{"formula": "B_Si–H complex near the SiO₂/Si(001) interface (model 2)", "case": "located in Si, interface 1 at a distance of 2.8 Å", "xc": "HSE06", "remark": "one site in one model; includes a wider rearrangement of the stack; not checked against measurements", "binding energy Eb referenced to an isolated H atom, positive for a bound state, with the defect charge unchanged at -1 [eV]": 1.53, "Eb vs. free H atom (EF = EV of Si, positive if bound) [eV]": 2.51, "binding energy Eb with respect to a free H atom (EF at Si mid-gap, Eb > 0 if bound) [eV]": 1.95, "binding energy relative to an isolated H atom with the Fermi level at the Si conduction band minimum (positive = bound) [eV]": 1.53}
{"formula": "N_O with added H near the a-HfO₂/a-In₃GaZn₂O₈ interface", "case": "depth in a-In₃GaZn₂O₈ = 2.6 Å, relative to interface 1", "xc": "r2SCAN", "remark": "one site in one model; includes a wider rearrangement of the stack; its depth differs with its charge; the passivant doesn't stay bonded at the defect; not checked against measurements", "binding energy Eb referenced to an isolated H atom, positive for a bound state, with the defect charge unchanged at +4 [eV]": 2.90, "binding energy Eb referenced to an isolated H atom, positive for a bound state, with the defect charge unchanged at +3 [eV]": 3.48}
{"formula": "N on Si's site with added H near the interface of pseudomorphic Si0.75Ge0.25 on Si(001)", "case": "7.9 Å deep in Si₀.₇₅Ge₀.₂₅, measured from interface 1", "xc": "HSE06", "remark": "one site in one model; the passivant doesn't stay bonded at the defect; not checked against measurements", "binding energy Eb referenced to an isolated H atom, positive for a bound state, with the defect charge unchanged at 0 [eV]": 2.69, "H BE w.r.t. isolated atom (Fermi level at Si₀.₇₅Ge₀.₂₅ VB maximum, positive = bound) [eV]": 2.53, "H binding energy Eb (free-atom reference, positive if bound, EF at Si₀.₇₅Ge₀.₂₅ midgap) [eV]": 2.69, "BE w.r.t. free H atom (positive = bound, EF at Si₀.₇₅Ge₀.₂₅ CB edge) [eV]": 2.35}
{"formula": "indium dangling bond with two P neighbours and one O neighbour plus an added H atom, near a HfO₂/InP(001) (In-terminated) interface", "case": "InP side of interface 2 with HfO₂ (lower InP(001) face, cation-terminated), distance 1.0 Å", "xc": "HSE06", "remark": "one site in one model; a lower structure may be missing; not checked against measurements", "H binding energy Eb (free-atom reference, positive if bound, EF at InP midgap) [eV]": 1.18, "BE w.r.t. free H atom (positive = bound, EF at InP CB edge) [eV]": 1.84}
{"formula": "an O vacancy with added H near the interface of amorphous HfO2 on amorphous Al2O3", "case": "0.9 Å into the amorphous HfO2 from interface 1", "xc": "HSE06", "remark": "one site in one model; a nearby site is lower; a lower state of another sort isn't counted; includes a wider rearrangement of the stack; not checked against measurements", "binding energy Eb referenced to an isolated H atom, positive for a bound state, with the defect charge unchanged at +1 [eV]": 3.89}
{"formula": "Si-site P complexed with H in the vicinity of the interface between SiO₂ and basal-plane 4H-SiC", "case": "distance from interface 1 0.8 Å, within 4H-SiC, (0001) Si-face in contact with SiO₂", "xc": "HSE06", "remark": "one site in one model; not checked against measurements", "binding energy Eb referenced to an isolated H atom, positive for a bound state, with the defect charge unchanged at +1 [eV]": 2.35, "binding energy relative to an isolated H atom (positive if bound) with the Fermi level at the 4H-SiC valence band maximum [eV]": 3.28, "H binding energy Eb (free-atom reference, positive if bound, EF at 4H-SiC midgap) [eV]": 2.35}
{"formula": "near-interface V_O–H complex for SiO₂ on Si₀.₇₅Ge₀.₂₅(001) pseudomorphically strained to Si", "case": "depth in a-SiO₂ = 0.4 Å, relative to interface 1", "xc": "HSE06", "remark": "one site in one model; its depth differs with its charge; not checked against measurements", "binding energy Eb referenced to an isolated H atom, positive for a bound state, with the defect charge unchanged at 0 [eV]": 1.38, "H binding energy Eb (free-atom reference, positive if bound, EF at Si₀.₇₅Ge₀.₂₅ midgap) [eV]": 1.38, "BE w.r.t. free H atom (positive = bound, EF at Si₀.₇₅Ge₀.₂₅ CB edge) [eV]": 1.38}
{"formula": "Si on Ga's site with added H near the interface of Si3N4 on the polar faces of GaN", "case": "Si₃N₄/GaN interface 1, gallium-polar (0001) orientation of the GaN, 5.9 Å into the GaN", "xc": "HSE06", "remark": "one site in one model; the passivant doesn't stay bonded at the defect; not checked against measurements", "binding energy Eb referenced to an isolated H atom, positive for a bound state, with the defect charge unchanged at +1 [eV]": -0.02, "H BE w.r.t. isolated atom (Fermi level at GaN VB maximum, positive = bound) [eV]": 2.79, "H binding energy Eb (free-atom reference, positive if bound, EF at GaN midgap) [eV]": 1.18}
{"formula": "Fe on Ga's site with added H near the interface of amorphous SiO2 on amorphous InGaZnO4 (model 2)", "case": "4.1 Å into the amorphous InGaZnO4 from interface 1", "xc": "HSE06", "remark": "one site in one model; includes a wider rearrangement of the stack; an unsure charge correction; not checked against measurements", "binding energy Eb referenced to an isolated H atom, positive for a bound state, with the defect charge unchanged at +2 [eV]": 4.82, "binding energy Eb referenced to an isolated H atom, positive for a bound state, with the defect charge unchanged at +1 [eV]": 4.58, "energy released on binding a free H atom, with the Fermi level at the valence-band maximum of amorphous InGaZnO₄ [eV]": 4.82}
{"formula": "arsenic dangling bond with two Ga neighbours and one Al neighbour plus an added H atom, near an Al₂O₃/GaAs(001) (As-terminated) interface", "case": "1.0 Å deep in GaAs, measured from interface 2, its As-terminated (001) bottom face adjoining Al₂O₃", "xc": "HISS", "remark": "one site in one model; a lower structure may be missing; not checked against measurements", "H BE w.r.t. isolated atom (Fermi level at GaAs VB maximum, positive = bound) [eV]": 1.72, "H binding energy Eb (free-atom reference, positive if bound, EF at GaAs midgap) [eV]": 1.90, "BE w.r.t. free H atom (positive = bound, EF at GaAs CB edge) [eV]": 1.99}
{"formula": "C_O with added H near the a-Al₂O₃/a-InGaZnO₄ interface", "case": "depth in a-InGaZnO₄ = 1.2 Å, relative to interface 1", "xc": "HISS", "remark": "one site in one model; includes a wider rearrangement of the stack; the passivant doesn't stay bonded at the defect; not checked against measurements", "binding energy Eb referenced to an isolated H atom, positive for a bound state, with the defect charge unchanged at +2 [eV]": 2.84, "binding energy Eb referenced to an isolated H atom, positive for a bound state, with the defect charge unchanged at +1 [eV]": 2.79}